| Crystal | Case | Theory | Remark | Result |
|---|---|---|---|---|
| initially bare monoclinic HfO2(-111), then modified (O replaced by 2 Br: 3.1 per nm²) | recoil ejection of Br from the surface, kick along the outward normal to the Br atom, which has 1 Br-Hf bond to the surface and is outermost, 1.31 nm² cell at 0 K, one trajectory after a recoil of 4.961 eV | r2SCAN molecular dynamics | the fragment may still share charge with the slab where its flight was stopped | bromine height increase Δh at 15.94 fs 0.54 Å; bromine height increase Δh at 33.5 fs 1.07 Å; bromine height increase Δh at 51.5 fs 1.55 Å; bromine height increase Δh at 72.5 fs 2.06 Å; bromine height increase Δh at 93.49 fs 2.53 Å |
| Si(100)-(2×1), with one H on each dimer atom, then modified (H replaced by Br: 0.8 per nm²) | recoil ejection of Br from the surface, kick along the outward normal to the Br atom, which has 1 Br-Si bond to the surface and is outermost, 1.18 nm² cell at 0 K, one trajectory after a recoil of 4.922 eV | r2SCAN molecular dynamics | - | bromine height increase Δh at 16.19 fs 0.54 Å; bromine height increase Δh at 33.79 fs 1.05 Å; bromine height increase Δh at 53.59 fs 1.54 Å; bromine height increase Δh at 77.79 fs 2.01 Å; bromine height increase Δh at 110.79 fs 2.52 Å |